DFT results

(101̄0)-oriented 180° domain wall in Al₀.₉₁₇La₀.₀₈₃N with the wurtzite structure, the zigzag inversion boundary IDB*, one random arrangement of 216 sites by r2SCAN+rVV10 → lattice constant a (of a single domain) 3.174 Å, lattice constant c (of a single domain) 5.091 Å
Zn/Zr co-substituted wurtzite AlN with cation-site fractions of 16.7% Zn and 16.7% Zr, (0001) film at +2% biaxial strain, one quasi-random Al32Zn8Zr8N48 cell by LDA (remark: not checked against measurements) → lattice constant a 3.264 Å, lattice constant c 4.902 Å
YAu2 (I4/mmm) by r²SCAN → lattice constant a 3.7261 Å, lattice constant c 9.017 Å; vs experiment: a = 3.691, c = 8.959 Å (MoSi2 type)
magnesium and tantalum co-doped GaN, rocksalt phase, at 25% and 12.5% of the cation sites, respectively, stress-free, one quasi-random Ga30Mg12Ta6N48 cell by r²SCAN (remark: not checked against measurements) → lattice constant a 4.288 Å
B-substituted GaN in the layered hexagonal phase, kept flat, with B at 8.33% cation-site occupancy, clamped to the wurtzite phase's (0001) plane at +1% biaxial strain, one quasi-random Ga44B4N48 cell by r²SCAN (remark: not checked against measurements) → lattice constant a 3.163 Å, lattice constant c 5.155 Å
YNi4B (P6/mmm) by RPBE → lattice constant a 5.0333 Å, lattice constant c 7.0175 Å
TiO₂ (rutile), (001) film strained 25% of the way to the lattice of RhO2, space group P42/mnm, the ideal rutile cell's axes a ≤ b by GGA-PBEsol (remark: not checked against measurements) → lattice constant a 4.562 Å, lattice constant b 4.562 Å, lattice constant c 2.952 Å, volume per formula unit 30.71 Å³
(Mg, Sn) co-doped layered hexagonal AlN with 4.17% Mg and 4.17% Sn on the cation sites, layers held flat, stress-free, one quasi-random Al44Mg2Sn2N48 cell by LDA (remark: not checked against measurements) → lattice constant a 3.301 Å, lattice constant c 4.154 Å
anatase TiO2, (101) film at 0% biaxial strain, space group I41/amd, the ideal anatase cell's axes by r2SCAN+rVV10 (remark: not checked against measurements) → lattice constant a 3.775 Å, lattice constant b 3.775 Å, lattice constant c 9.528 Å, volume per formula unit 33.94 Å³
layered hexagonal (held flat) GaN with Be on 18.8% of the cation sites and compensating vacancies on 6.25% of the N sites, stress-free, one quasi-random Ga39Be9N45 cell by r²SCAN (remark: not checked against measurements) → lattice constant a 3.275 Å, lattice constant c 4.589 Å
zinc blende ZnO, stress-free by LDA → lattice constant a 4.491 Å
Sc-substituted GaN in the layered hexagonal phase, kept flat, with Sc at 25% cation-site occupancy, clamped to the wurtzite phase's (0001) plane at -2% biaxial strain, one quasi-random Ga36Sc12N48 cell by LDA (remark: not checked against measurements) → lattice constant a 3.174 Å, lattice constant c 5.075 Å
Li+Zr co-substituted GaN in the zinc blende structure (cation site fractions: Li 4.17%, Zr 8.33%), stress-free, one quasi-random Ga42Zr4Li2N48 cell by GGA-PBEsol (remark: not checked against measurements) → lattice constant a 4.542 Å
Pca2₁ ZrO₂ with 6.25% Er on cation sites, compensated by vacancies on 1.56% of O sites, (001) film at 0% biaxial strain, one quasi-random Zr30Er2O63 cell by r²SCAN (remark: not checked against measurements) → lattice constant a 5.294 Å, lattice constant b 5.086 Å, lattice constant c 5.124 Å
scandium-doped wurtzite AlN (27.1% of cation sites), (0001) film at -1% biaxial strain, one quasi-random Al35Sc13N48 cell by r2SCAN+rVV10 (remark: not checked against measurements) → lattice constant a 3.196 Å, lattice constant c 5.059 Å
BaPd2Sb2 (I4/mmm) by r²SCAN (remark: without dispersion, so weakly bound layers or chains may lie too far apart) → lattice constant a 4.743 Å, lattice constant c 11.119 Å; vs experiment: a = 4.725, c = 10.772 Å (ThCr2Si2 type)
Mg/Si co-substituted wurtzite Al₀.₆₇Sc₀.₃₃N with cation-site fractions of 4.17% Mg and 4.17% Si, stress-free, one quasi-random Al28Sc16Si2Mg2N48 cell by HSE (remark: not checked against measurements) → lattice constant a 3.264 Å, lattice constant c 5.009 Å
rocksalt lanthanum monobismuthide by RPBE (remark: without dispersion, so weakly bound layers or chains may lie too far apart) → lattice constant a 6.727 Å; vs experiment: a = 6.578 Å (NaCl type)
Li/Al co-substituted wurtzite ZnO with cation-site fractions of 25% Li and 25% Al, stress-free, one quasi-random Zn24Li12Al12O48 cell by GGA-PBEsol (remark: not checked against measurements) → lattice constant a 3.166 Å, lattice constant c 5.051 Å
perovskite compound CdSnO₃, stress-free, space group Pnma, pseudocubic axes a ≤ b ≤ c by LDA (remark: this method missed its lab check) → lattice constant a 3.877 Å, lattice constant b 3.877 Å, lattice constant c 3.919 Å, volume per formula unit 58.88 Å³
rock-salt MgO with 8 Ca for Mg in 16 formula units, one quasi-random cell, stress-free, space group P1, pseudocubic axes a ≤ b ≤ c by LDA (remark: not checked against measurements) → lattice constant a 4.464 Å, lattice constant b 4.466 Å, lattice constant c 4.466 Å, volume per formula unit 22.26 Å³, largest deviation of a cell angle from 90° 0.2 degrees
wurtzite ZnO with Be on 8.33% of the cation sites, (0001) film at -3% biaxial strain, one quasi-random Zn44Be4O48 cell by LDA (remark: not checked against measurements) → lattice constant a 3.047 Å, lattice constant c 5.227 Å
Pca2₁ Hf₀.₅Zr₀.₅O₂ with 6.25% Al on cation sites, compensated by vacancies on 1.56% of O sites, (001) film at -3% biaxial strain, one quasi-random Hf15Zr15Al2O63 cell by GGA-PBEsol (remark: not checked against measurements) → lattice constant a 5.073 Å, lattice constant b 4.864 Å, lattice constant c 5.144 Å
neodymium-doped wurtzite GaN (16.7% of cation sites), stress-free, one quasi-random Ga40Nd8N48 cell by r²SCAN (remark: not checked against measurements) → lattice constant a 3.311 Å, lattice constant c 5.315 Å